Simulation summary

r²SCAN+rVV10 run on hydroxylated wurtzite ZnO(0001) surface with a bridging OH density of 5.6 nm⁻², reaction O-ZnEt* + OH → O-Zn(OH)* + Et (ligand's substitution by a radical; following O-H* + ZnEt2 → O-ZnEt* + C2H6; the grafted Zn is bonded to one O and one OH of the surface), surface supercell of 1.08 nm² (remark: the polar slab has an unscreened field) finished: Zn-O bond length of the newly formed bond in the product = 1.94 Å
r²SCAN+rVV10 run on hydroxylated In2O3 (bixbyite) (111), 3.4 bridging OH/nm^2, reaction O-H* + O-ZnEt* → (O)2Zn* + C2H6 (later ligand exchange; following O-H* + ZnEt2 → O-ZnEt* + C2H6; the grafted Zn is bonded to one O and one OH of the surface), surface supercell of 1.78 nm² (remark: may be largely strain) finished: Zn-O bond length of the newly formed bond in the product = 1.88 Å